Calculated properties

| Formula | Symmetry | Method | Volume [Å³ per atom] |
|---|---|---|---|
| Zn5S2SeTe2 | R3m, #160 | MACE-MPA-0 (machine-learned potential) | 24.7 |